Compound & Symmetry & Functional & E_g,dir − E_g (HSE06+SOC) [eV] & Spin–orbit lowering of the HSE06 gap E_g [eV] \\
\hline
BiTeI & P3m1 & HSE06 with spin-orbit coupling & 0.02 & 1.26 \\